Calculated properties

ordered MgS0.6Se0.4(010) slab (Cm), 8.2 Å film | DFT (PBE) | ionization energy 6.28 eV
Na2Te (Fm-3m), (111) surface, 4.1 Å film | revPBE | ionization energy 4.02 eV